compound; case; method; TS bond distance of the cleaving N–N bond [Å]; transition-state imaginary-mode wavenumber with immobile slab atoms, sign dropped [cm⁻¹]; net Bader charge of the adsorbate at the transition state [e]; change in forward activation energy on including zero-point energy [eV]
the reaction N2H4* → 2 NH2* on Ru(0001) precovered with 5.9 Cl per nm²; 1.02 nm² cell; rev-vdW-DF2; 1.99; 306; -0.09; -0.12
the reaction N2H4* → 2 NH2* on Ir(211) precovered with 1.6 (MeCp) per nm²; 1.82 nm² cell; rev-vdW-DF2; 1.75; 454; 0.06; -0.08
the reaction (CH3)2NNH2* → N(CH3)2* + NH2* on Rh(111) precovered with 1.9 (Cp) per nm²; 1.57 nm² cell; rev-vdW-DF2; 1.95; 259; -0.07; -0.09